Computed values

## C (Fd-3m), Sn on C's site next to a vacancy of C, charge +1, spin 1/2, about C2h symmetry, nucleus: C with 3 C at 1.51 Å and 1 Sn at 2.09 Å, with the most spin, mean of 2 alike
PBEsol on HSE06 geometries results
remark: not a gapped ground state in this method
isotropic HFCC for ¹³C: 45.5 MHz
dipolar ¹³C hyperfine coupling constant T (A∥ = a_iso + 2T): 20.2 MHz
∫(ρ↑ − ρ↓) dV over the atom's Voronoi cell: 0.171 electrons

## β-silicon carbide, Mg substituting for Si, 3C polytype, charge +1, spin 3/2, about Td symmetry, nucleus: C with 4 Si at 1.88 to 1.89 Å, 2.92 Å from the atom with the most spin, mean of 12 alike
r2SCAN on HSE06 geometries results
remark: in a test radical the isotropic part was over 25% off the all-electron value
isotropic HFCC for ¹³C: 4.27 MHz
dipolar ¹³C hyperfine coupling constant T (A∥ = a_iso + 2T): 2.08 MHz